DFT results

amorphous SiO2 surface with 4.1 F atoms per nm², reaction SiMe3(NMe2) → SiMe3* + NMe2* (opening one of the surface's Si-O bonds; SiMe3(NMe2) = (dimethylamino)trimethylsilane), cell footprint 1.45 nm², gas pressure set to 10 Pa by transition-state theory on optB88-vdW//r²SCAN+rVV10 (remark: r2SCAN+rVV10 missed its lab check on sticking probabilities; an unconfirmed saddle; one patch of a glass that a learned potential made; the slab has a lower form; with estimated vibrations) -> log10 of the net rate per site in s⁻¹, ignoring competing reactions (150 °C) -7.9, log10 of the net rate per site in s⁻¹, ignoring competing reactions (250 °C) -7.1, log10 of the net rate per site in s⁻¹, ignoring competing reactions (350 °C) -6.5, log10 of the net rate per site in s⁻¹, ignoring competing reactions (450 °C) -6.2